Simulation summary

According to PBEsol on r²SCAN geometries, one impact of a neutral 25 eV Cl atom on Si(100)-(2×1), with one Br on each dimer atom (incident along the normal, on a line that passes 0.93 Å from Br 2.1 Å above the top and 0.70 Å from Si at the top, slab at 0 K, at the moment of the greatest force on the projectile) (remark: not checked against measurements; one trajectory, not a mean) has a potential energy (relative to the slab at rest and the projectile far away) of 10.01 eV.